DFT (PBEsol) gives Ag₂GeSnTe₄ [Fmm2, No. 42] a formation energy of -0.03 eV per atom. HSE06 hybrid DFT gives Ge₂MgRh₂Y [P3̄m1, No. 164] a formation energy of -0.94 eV per atom. rev-vdW-DF2 gives F₅N₂P [P1, No. 1] a volume of 16.5 Å³ per atom. HSE06+D3 gives C₆H₆BFO₂ [P2₁/c, No. 14] (+2% biaxial strain parallel to (010)) a calculated band gap of 4.94 eV. HSE06 hybrid DFT predicts that Cl₆InPbY [P312, No. 149] has a calculated smallest direct gap of 4.736 eV. GFN1-xTB (tight binding) predicts that PtSSe [R3m] (R3m order with 50% unlike pairs) has a calculated band gap of 0.23 eV. vdW-DF2 predicts that Br₂CdI₄InRb [C2, No. 5] (remark: doubtful: it relaxed to a cell whose proportions differ from the given one's by over 8%) has a volume of 44.7 Å³ per atom. DFT (PBEsol) predicts that AuIrS₄ [P2/m, No. 10] has a bulk modulus of 64 GPa. r2SCAN meta-GGA gives Pd3Cu3Au2 [Cmmm] (+1% biaxial strain in the (001) plane) a volume of 14.5 Å³ per atom. OFR2 gives CaFeBi2O6 [R3] a magnetic moment of 0.20 μB per atom. PET-OMat-S (machine-learned potential) gives Co₄Ni₂Pd₃ [C2/m, No. 12] a lowest optical phonon at the zone centre (negative if imaginary) of 120.8 cm⁻¹. DFT (PBEsol) gives O₂V [Pbcn, No. 60] a density of states within about 0.4 eV of the Fermi level of 0.490 states/eV per atom and a spin polarisation near the Fermi level of 86.52 %. r2SCAN+rVV10 gives SnReS4 [C2/m] (at 2 GPa) (remark: doubtful: the run may have ended in a false, metastable or unconverged electronic or spin state) a longest distance from Re to its first shell of neighbours of 2.416 Å and a change in volume of -8.052 %. DFT (PBEsol) predicts that an isolated sheet of NbS₆Sn₂ has a density of states within about 0.2 eV of the Fermi level of 0.200 states/eV per atom. GLLB-SC gives davemaoite (CaO₃Si) [Pm3̄m, No. 221] a calculated band gap of 7.35 eV. SevenNet-l3i5 (machine-learned potential) predicts that LaAg3Sb2 [P-3m1] has a volume of 24.4 Å³ per atom. DFT-LDA gives Ba4Ta2O9 [P63/m] (at 8 GPa) an electron effective mass of 0.94 electron masses. PET-OMat-S (machine-learned potential) predicts that Cu₄HfSc₅ [P4/mmm, No. 123] has a bulk modulus of 83 GPa. PET-OMat-S (machine-learned potential) gives Cu₅SiSn [P4/mmm, No. 123] (uniaxial strain ∥ [110]: -3%) a volume of 14.2 Å³ per atom. PET-OMat-S (machine-learned potential) gives Al₂FeNi₅ [I4/mmm, No. 139] an elastic constant C44 of 117.8 GPa, a Poisson's ratio (Hill average) of 0.303, a longitudinal speed of sound in a polycrystal of 6.024 km/s, a transverse speed of sound in a polycrystal of 3.204 km/s and an elastic Debye temperature of 472.9 K. r2SCAN meta-GGA predicts that O₃ScV [P6₃/mmc, No. 194] has a density of 4.087 g/cm³, a mean distance to the nearest neighbour of 2.045 Å, a lattice constant a of 3.361 Å, a lattice constant c of 11.95 Å and a mean distance from the Sc site to its 5 nearest neighbours of 2.007 Å. DFT (PBEsol) gives Al₂LaO₆Sc [P3̄m1, No. 164] an electron effective mass of 0.41 electron masses. HSE06 hybrid DFT gives ScRuIn5 [P4/mmm] a calculated band gap of 0.00 eV. DFT-LDA gives Pb2CdS3 [I4/mmm] a shear modulus (Hill average) of 30.18 GPa, a Young's modulus (Hill average) of 78.21 GPa, an elastic constant C11 of 101.9 GPa, an elastic constant C12 of 58.17 GPa, an elastic constant C13 of 26.85 GPa and an elastic constant C33 of 148.2 GPa.